Computed values

r2SCAN+rVV10 run on high-pressure delta-divanadium pentoxide finished: energy of formation = -2.48 eV/atom; vs experiment: V2O5 (Pmmn): formation enthalpy = -1600 kJ/mol (298 K)
r2SCAN run on monoclinic Na3Sm2B3O9 (space group C2, monoclinic) finished: energy of formation = -2.88 eV/atom
r2SCAN+rVV10 run on NbSeS (space group P-3m1) finished: energy of formation = -1.12 eV/atom
r2SCAN run on hexagonal LuCsS2 (space group P63/mmc, hexagonal) finished: energy of formation = -2.09 eV/atom
r2SCAN+rVV10 run on orthorhombic BiCs2Sb (space group P212121, orthorhombic) finished: energy of formation = -0.58 eV/atom
r2SCAN run on Zr2SnC MAX phase (space group P63/mmc) finished: energy of formation = -0.88 eV/atom
r2SCAN run on PbFCl-type lanthanum oxide chloride finished: energy of formation = -3.51 eV/atom; vs experiment: formation enthalpy = -243.8 kcal/mol (298 K)
r2SCAN run on orthorhombic NiCaGe (space group Pnma, orthorhombic) finished: energy of formation = -0.54 eV/atom
r2SCAN+rVV10 run on monoclinic AuRbCl3 (space group C2/m, monoclinic) finished: energy of formation = -1.26 eV/atom
r2SCAN run on hexagonal AlZnY (space group P63mc, hexagonal) finished: energy of formation = -0.53 eV/atom
r2SCAN run on La3YI2O12Cl2 (space group P21212) finished: energy of formation = -2.18 eV/atom
r2SCAN+rVV10 run on hexagonal ArZrCl3 (space group P63/mmc, hexagonal) finished: energy of formation = -1.70 eV/atom
r2SCAN+U run on heterogenite (cobalt(III) oxyhydroxide) (space group R-3m, rhombohedral) finished: energy of formation = -1.19 eV/atom
r2SCAN+rVV10 run on hexagonal In2La2Br (space group P63/mmc, hexagonal) finished: energy of formation = -1.01 eV/atom
r2SCAN+rVV10 run on tetragonal In2SbTe (space group P4/mmm, tetragonal) finished: energy of formation = -0.25 eV/atom
r2SCAN run on cubic titanium trihydride (TiH3) (space group Fm-3m, cubic) finished: energy of formation = -0.18 eV/atom
r2SCAN run on LiBeSb (space group F-43m) finished: energy of formation = -0.34 eV/atom
r2SCAN+rVV10 run on trigonal Ti5AlC3H (space group P3m1, trigonal) finished: energy of formation = -0.84 eV/atom
PBEsol run on Pb3Zn17S17 (space group P3m1) finished: energy of formation = -0.73 eV/atom
optB86b-vdW run on tetragonal Cu6Li3Cl5 (space group P4/mmm, tetragonal) finished: energy of formation = -0.96 eV/atom
HSE06 run on cubic AlCsSiO4 (space group F-43m, cubic) finished: energy of formation = -2.86 eV/atom
r2SCAN run on hexagonal Mo5Ge3C (space group P63/mcm, hexagonal) finished: energy of formation = -0.07 eV/atom
HSE06 run on RbLa2SbO2 (space group P-3m1) finished: energy of formation = -2.04 eV/atom
HSE06 run on KBi3O4I2 (space group Cm) finished: energy of formation = -1.17 eV/atom